DFT results

Hf$_4$CuGe$_4$(11$\bar{2}$) surface (C2/m, monoclinic)
functional: PET-MAD, on structures that it relaxed and DFT didn't
remark: on (11−2), next to Hf
energy of H2O's fragments side by side by a learned potential, which relaxed the structures: -1.44 eV

Ho3CoO6 (Cmc21), (110) surface
functional: HSE06, as a correction to r2SCAN+rVV10
remark: 4f levels left out
ionisation energy by HSE06: 6.03 eV
electron affinity by HSE06: 2.76 eV

Sc$_3$TeS(001) surface (P2$_1$/m, monoclinic)
functional: r²SCAN
work function: 2.68 eV

Pt$_2$Ag(0001) surface (P$\bar{3}$m1, trigonal)
functional: the study of adsorption in HSE06 (starting from r2SCAN's structures)
adsorption energy of S by HSE06: -1.216 eV

SnBr$_2$F$_2$ (C2/c, monoclinic)
functional: HSE06
calculated band gap: 3.20 eV

RhCuGa$_2$ (Fm$\bar{3}$m, cubic)
functional: r²SCAN
net magnetic moment: 0.00 μB per atom

Ti$_3$Zn$_2$O (P4$_1$32, cubic)
functional: r²SCAN
remark: the magnetic order is undecided
largest atomic moment: 0.32 μB
magnetisation: 0.23 T
size of the spin polarisation at Fermi level: 35 %
lead of parallel spins over the best other order: 1 meV per magnetic atom

Cu$_3$ScSe$_3$ (R$\bar{3}$, rhombohedral)
functional: HSE06
calculated band gap: 1.65 eV

Ba$_3$SeO$_6$(11$\bar{2}$0) surface (R$\bar{3}$, rhombohedral)
functional: r2SCAN+rVV10
surface energy: 0.81 J/m²

alpha-BaZr(PO$_4$)$_2$ (C2/m, monoclinic)
functional: r²SCAN
formation energy: -3.08 eV per atom

Sr$_2$BN$_2$I (P2$_1$/m, monoclinic)
functional: an optimally tuned hybrid (PBE-based)
tuned share of exact exchange at short range: 27.8 %
spread of the Wannier function that it's tuned on: 4.12 Å²

Cu$_{16}$Cd$_8$HfSn$_7$Te$_{32}$ (I$\bar{4}$2m, tetragonal)
functional: r2SCAN+rVV10
net magnetic moment: 0.00 μB per atom

DyCd5 (Cmmm)
functional: r²SCAN
remark: 4f moments left out
net magnetic moment: 0.00 μB per atom

NbTe$_{16}$Se$_7$O$_{56}$ (Cm, monoclinic)
functional: HSE06+D3
volume: 15.1 Å³ per atom

Heusler Ni$_2$NbSn(110) surface, no spin
functional: LDA
surface energy: 1.62 J/m²

Pd$_3$Pt$_2$ (I4/mmm, tetragonal)
functional: r²SCAN
net magnetic moment: 0.39 μB per atom